When SrPdGeSi2 [No. 107] is calculated with r2SCAN meta-GGA, the colour CIELAB (L*) is 74, the colour CIELAB (a*) is 1, the colour CIELAB (b*) is -4 and the colour CIELAB (C*) is 4. When Y4PS3 [No. 139] is calculated with r2SCAN meta-GGA, the colour CIELAB (L*) is 72, the colour CIELAB (a*) is 26, the colour CIELAB (b*) is 64 and the colour CIELAB (C*) is 69. When Ni3Zn5 [No. 65] is calculated with r2SCAN meta-GGA, the colour CIELAB (L*) is 73, the colour CIELAB (a*) is 8, the colour CIELAB (b*) is 2 and the colour CIELAB (C*) is 8. When Pd4PtAg3 [No. 12] is calculated with r2SCAN meta-GGA, the colour CIELAB (L*) is 83, the colour CIELAB (a*) is 1, the colour CIELAB (b*) is 5 and the colour CIELAB (C*) is 5.